| Crystal | Space group | Case | Method | Remark | Result |
|---|---|---|---|---|---|
| C₂GaV | P6₃mc, No. 186 | - | DFT (PBE) | - | calculated largest gap near E_F 0.393 eV; calculated highest occupied to lowest unoccupied eigenvalue gap 0.393 eV |
| ceria (CeO₂) | Fm-3m, No. 225 | neutral copper in an interstitial position, 24-atom cell | DFT-LDA | doubtful: the moment doesn't fit the electron count, so bands are partly filled on this k-mesh | total magnetization of the cell 0.802 μ_B; largest local magnetic moment (spin contribution) 0.130 μ_B |